Calculations on Ti8C3As2N3 in P-3m1 with DFT (r2SCAN) yield a σ_abs/V for a small spherical nanoparticle in water at λ = 400–700 nm of 19 μm²/μm³ and a σ_abs/V for a small spherical nanoparticle in water at λ = 700–1350 nm of 4.6 μm²/μm³.
With DFT (r2SCAN), we obtain for Y2Zn3Sn3 intermetallic in Pmmm a σ_abs/V for a small spherical nanoparticle in water at λ = 400–700 nm of 13 μm²/μm³ and a σ_abs/V for a small spherical nanoparticle in water at λ = 700–1350 nm of 3.9 μm²/μm³.
Calculations on LaAuSbS in R-3m with r2SCAN+rVV10 yield a σ_abs/V for a small spherical nanoparticle in water at λ = 400–700 nm of 12 μm²/μm³ and a σ_abs/V for a small spherical nanoparticle in water at λ = 700–1350 nm of 7.3 μm²/μm³.
With DFT (r2SCAN), we obtain for Sc2MgZr intermetallic in R3m a σ_abs/V for a small spherical nanoparticle in water at λ = 400–700 nm of 22 μm²/μm³ and a σ_abs/V for a small spherical nanoparticle in water at λ = 700–1350 nm of 4.3 μm²/μm³.
Calculations on vanadium tungsten carbide (VWC) in P3m1 with DFT (r2SCAN) yield a σ_abs/V for a small spherical nanoparticle in water at λ = 400–700 nm of 11 μm²/μm³ and a σ_abs/V for a small spherical nanoparticle in water at λ = 700–1350 nm of 4.6 μm²/μm³.
With DFT (r2SCAN), we obtain for MgZrPdAg intermetallic in F-43m a σ_abs/V for a small spherical nanoparticle in water at λ = 400–700 nm of 22 μm²/μm³ and a σ_abs/V for a small spherical nanoparticle in water at λ = 700–1350 nm of 8.4 μm²/μm³.
With DFT (r2SCAN), we obtain for TaNbWMo3 intermetallic in P21/m a σ_abs/V for a small spherical nanoparticle in water at λ = 400–700 nm of 11 μm²/μm³ and a σ_abs/V for a small spherical nanoparticle in water at λ = 700–1350 nm of 3.9 μm²/μm³.
Calculations on Ta5Ga2Sn intermetallic in I4/mcm with DFT (r2SCAN) yield a σ_abs/V for a small spherical nanoparticle in water at λ = 400–700 nm of 13 μm²/μm³ and a σ_abs/V for a small spherical nanoparticle in water at λ = 700–1350 nm of 5.0 μm²/μm³.
Calculations on scandium hafnium antimonide (Sc3HfSb4) in Cmmm with r2SCAN+rVV10 yield a σ_abs/V for a small spherical nanoparticle in water at λ = 400–700 nm of 12 μm²/μm³ and a σ_abs/V for a small spherical nanoparticle in water at λ = 700–1350 nm of 6.4 μm²/μm³.
Calculations on Ta5Mo4Rh intermetallic in P4/mmm with DFT (r2SCAN) yield a σ_abs/V for a small spherical nanoparticle in water at λ = 400–700 nm of 12 μm²/μm³ and a σ_abs/V for a small spherical nanoparticle in water at λ = 700–1350 nm of 3.8 μm²/μm³.
Calculations on lanthanum platinum arsenide (La2PtAs) in Cmcm with r2SCAN+rVV10 yield a σ_abs/V for a small spherical nanoparticle in water at λ = 400–700 nm of 13 μm²/μm³ and a σ_abs/V for a small spherical nanoparticle in water at λ = 700–1350 nm of 6.9 μm²/μm³.
With DFT (r2SCAN), we obtain for YNi3Ga4 in P4/mmm a σ_abs/V for a small spherical nanoparticle in water at λ = 400–700 nm of 20 μm²/μm³ and a σ_abs/V for a small spherical nanoparticle in water at λ = 700–1350 nm of 5.0 μm²/μm³.
With DFT (r2SCAN), we obtain for Nb2Fe3Ru intermetallic in P63/mmc a σ_abs/V for a small spherical nanoparticle in water at λ = 400–700 nm of 10 μm²/μm³ and a σ_abs/V for a small spherical nanoparticle in water at λ = 700–1350 nm of 3.2 μm²/μm³.
With DFT (r2SCAN), we obtain for La2Pd3Ga4Al in P-4m2 a σ_abs/V for a small spherical nanoparticle in water at λ = 400–700 nm of 23 μm²/μm³ and a σ_abs/V for a small spherical nanoparticle in water at λ = 700–1350 nm of 5.6 μm²/μm³.
With DFT (r2SCAN), we obtain for Mg3NiPd2In3 intermetallic in P-62m a σ_abs/V for a small spherical nanoparticle in water at λ = 400–700 nm of 18 μm²/μm³ and a σ_abs/V for a small spherical nanoparticle in water at λ = 700–1350 nm of 3.6 μm²/μm³.
Calculations on D022 NbPd3 with DFT (r2SCAN) yield a σ_abs/V for a small spherical nanoparticle in water at λ = 400–700 nm of 6.0 μm²/μm³ and a σ_abs/V for a small spherical nanoparticle in water at λ = 700–1350 nm of 2.9 μm²/μm³.
With DFT (r2SCAN), we obtain for ruthenium aluminum antimonide (Ru2AlSb) in Fm-3m a σ_abs/V for a small spherical nanoparticle in water at λ = 400–700 nm of 12 μm²/μm³ and a σ_abs/V for a small spherical nanoparticle in water at λ = 700–1350 nm of 7.0 μm²/μm³.
With r2SCAN+rVV10, we obtain for nickel iridium telluride (Ni3IrTe8) in C2/m a σ_abs/V for a small spherical nanoparticle in water at λ = 400–700 nm of 19 μm²/μm³ and a σ_abs/V for a small spherical nanoparticle in water at λ = 700–1350 nm of 4.6 μm²/μm³.
With DFT (r2SCAN), we obtain for strontium niobium oxide (SrNbO3) in I4/mcm a σ_abs/V for a small spherical nanoparticle in water at λ = 400–700 nm of 12 μm²/μm³ and a σ_abs/V for a small spherical nanoparticle in water at λ = 700–1350 nm of 50 μm²/μm³.
With DFT (r2SCAN), we obtain for NiPd intermetallic in Pmma a σ_abs/V for a small spherical nanoparticle in water at λ = 400–700 nm of 16 μm²/μm³ and a σ_abs/V for a small spherical nanoparticle in water at λ = 700–1350 nm of 3.8 μm²/μm³.
With DFT (r2SCAN), we obtain for Sr2AgAl4Si3 in P-4m2 a σ_abs/V for a small spherical nanoparticle in water at λ = 400–700 nm of 13 μm²/μm³ and a σ_abs/V for a small spherical nanoparticle in water at λ = 700–1350 nm of 4.8 μm²/μm³.
With DFT (r2SCAN), we obtain for Sr2Au2Sn3 intermetallic in Cmcm a σ_abs/V for a small spherical nanoparticle in water at λ = 400–700 nm of 15 μm²/μm³ and a σ_abs/V for a small spherical nanoparticle in water at λ = 700–1350 nm of 7.4 μm²/μm³.
With DFT (r2SCAN), we obtain for Ni9PdAl2 intermetallic in P4/mmm a σ_abs/V for a small spherical nanoparticle in water at λ = 400–700 nm of 17 μm²/μm³ and a σ_abs/V for a small spherical nanoparticle in water at λ = 700–1350 nm of 3.7 μm²/μm³.
With r2SCAN+rVV10, we obtain for protactinium selenide (PaSe5) in Cmcm a σ_abs/V for a small spherical nanoparticle in water at λ = 400–700 nm of 11 μm²/μm³ and a σ_abs/V for a small spherical nanoparticle in water at λ = 700–1350 nm of 4.3 μm²/μm³.